DFT results

HF adsorbate on the clean (0001) surface of ruthenium, not dissociated, surface concentration 0.99E14 cm-2 by RPA@PBEsol//r2SCAN+rVV10 (remark: not checked against measurements) → adsorption energy (negative if bound) -0.05 eV
otherwise Cl-saturated Si(001)(2×1), reaction H* + H* → H2(g) (recombinative desorption) at the two atoms of one dimer (Si-H and Si-H), in-plane supercell area 2.36 nm² by HSE06-D3(BJ)//r2SCAN+rVV10 with a CCSD(T) cluster correction (remark: not checked against measurements) → reaction energy (to the separated products) 2.25 eV, reaction energy (to the adsorbed products, before desorption) 2.17 eV, desorption energy of the gaseous product 0.08 eV
bare monoclinic WO3(001), reaction MoO2Cl2 → MoO2Cl* + Cl* (dissociative adsorption), in-plane supercell area 1.08 nm² by transition-state theory on r2SCAN+rVV10 (remark: this method missed its lab check on barriers) → log10 of the rate constant of crossing the barrier in s⁻¹ (from the adsorbed state, 100 °C) 6.1, log10 of the rate constant of crossing the barrier in s⁻¹ (from the adsorbed state, 200 °C) 7.2, log10 of the rate constant of crossing the barrier in s⁻¹ (from the adsorbed state, 300 °C) 8.0, log10 of the rate constant of crossing the barrier in s⁻¹ (from the adsorbed state, 400 °C) 8.5
Si-Si bond breaking in Si(OSiH3)(SiH3)2-SiH3 (cluster model of Si with a native oxide overlayer, etchant: HF2⁻, solvent: water), microsolvated by 3 additional H2O, c(etchant) = 1 mol/L, direct path without an adduct by ωB97M-V/SMD//B3LYP-D4 (remark: this method missed its lab check; B3LYP-D4 and ωB97M-V disagree, so the saddle may be misplaced; a lower path may exist) → gas-phase electronic part of the Gibbs energy barrier at 25 °C -48.7 kJ/mol, continuum solvation part of the Gibbs energy barrier at 25 °C 78.8 kJ/mol, zero-point part of the Gibbs energy barrier at 25 °C 7.6 kJ/mol, thermal enthalpy part of the Gibbs energy barrier at 25 °C -0.7 kJ/mol, entropic (-TΔS) part of the Gibbs energy barrier at 25 °C 58.3 kJ/mol
gaseous CoF(CO)3, name: tricarbonylfluorocobalt by r2SCAN-D4//ωB97X-D3(BJ) (remark: not checked against measurements) → anion vertical detachment energy 2.48 eV
α-quartz SiO2 (P3221), Al on Si's site next to Al on Si's site, charge -1, spin 1/2, about C1 symmetry, nucleus: Al with 4 O at 1.70 to 1.82 Å, part of the defect, 1.82 Å from the atom with the most spin by HSE06 (remark: the isotropic part lacks core polarization) → principal ²⁷Al hyperfine value (smallest in size) -22.0 MHz, principal ²⁷Al hyperfine value (middle in size) -25.5 MHz, principal ²⁷Al hyperfine value (largest in size) -25.6 MHz
AlN, N_{i}, charge -3, atom: Al with 5 N at 1.85 to 2.05 Å, 2.0 Å from the defect by r2SCAN ΔSCF (remark: such values missed their lab check, which had only other elements) → core-level Al 2p binding-energy shift (relative to the perfect crystal) -1.92 eV, initial-state part of the Al 2p shift (relative to the perfect crystal) -1.81 eV, final-state (screening) part of the Al 2p shift (relative to the perfect crystal) -0.11 eV
bixbyite In2O3 (Ia-3), Cl on O's site, charge +1, no free-carrier scattering, 1e20 defects/cm³, 300 K, relaxation-time approximation by HSE06 (partly with r2SCAN force constants) + T-matrix and Boltzmann transport (remark: the same calculation in r2SCAN missed its lab check on dopants that give free carriers; the defect's scattering is probably a little low) → phonon frequency (below which 50% of the heat is carried) 1.4 THz, phonon mean free path (below which 50% of the heat is carried) 120 nm